DFT results

HSE06-D3(BJ)//r2SCAN+rVV10 gives the etch step (*O)3SiF + CF2(g) → (*O)2SiF-CF2-*O (CF2 inserting into the Si-O back bond) on amorphous SiO2 with 4.1 × 10¹⁴ F atoms/cm² (at a site with one Si that starts bonded to F at 1.56, O at 1.61, O at 1.62 and O at 1.64 Å, whose 1.62 Å bond breaks, 1.45 nm² cell) (remark: not checked against measurements; one patch of a glass that a learned potential made; one site of one small amorphous model; the surface is metastable, as it has a lower form) an adsorption energy before reaction (negative if bound) of -0.26 eV and a reaction energy (from the separated reactants to the product) of -1.41 eV.